Computed values

Within PBEsol barriers and modes in the five-frequency model, Ga in Cu at 550 °C and +0.4 GPa (remark: positive pressure is hydrostatic tension) is found to have a log10 of the solute's D in cm²/s of -13.93.
Within PBEsol barriers and modes in the five-frequency model, solute Pb in host Ir (T = 745 °C, −0.3 GPa applied) (remark: positive pressure is hydrostatic tension) is found to have a log10 of the solute's D in cm²/s of -22.26.
Within PBEsol barriers and modes in the five-frequency model, Mg in Al at 230 °C and +0.4 GPa (remark: positive pressure is hydrostatic tension) is found to have a log10 of the solute's D in cm²/s of -14.44.
Tl dissolved in Cu at 250 °C was studied in PBEsol barriers and modes in the five-frequency model, where its log10 of the solute's D in cm²/s equals -19.15.
solute Hf in host Rh (T = 770 °C, −1.4 GPa applied) was studied in PBEsol barriers and modes in the five-frequency model (remark: positive pressure is hydrostatic tension), where its log10 of the solute's D in cm²/s equals -20.67.
Within PBEsol barriers and modes in the five-frequency model, solute Pb in host Ag (T = 360 °C, +0.6 GPa applied) (remark: positive pressure is hydrostatic tension) is found to have a log10 of the solute's D in cm²/s of -13.76.
Within PBEsol barriers and modes in the five-frequency model, solute In in host Cu (T = 430 °C, +1.5 GPa applied) (remark: positive pressure is hydrostatic tension) is found to have a log10 of the solute's D in cm²/s of -14.76.
Within PBEsol barriers and modes in the five-frequency model, solute Sb in host Ag (T = 375 °C, −1.4 GPa applied) (remark: positive pressure is hydrostatic tension) is found to have a log10 of the solute's D in cm²/s of -15.01.
Within PBEsol barriers and modes in the five-frequency model, solute Sb in host Cu (T = 360 °C, −0.8 GPa applied) (remark: positive pressure is hydrostatic tension) is found to have a log10 of the solute's D in cm²/s of -16.02.
Au dissolved in Ag at 540 °C was studied in PBEsol barriers and modes in the five-frequency model, where its log10 of the solute's D in cm²/s equals -13.66.
solute Ge in host Cu (T = 465 °C, +1.5 GPa applied) was studied in PBEsol barriers and modes in the five-frequency model (remark: positive pressure is hydrostatic tension), where its log10 of the solute's D in cm²/s equals -14.28.